Simulation summary

Cs1 Cu1 Te4 [No. 19] by r2SCAN+rVV10, Reuss's bound at 300 K -> Reuss bulk modulus at 300 K by r2SCAN 14.7 GPa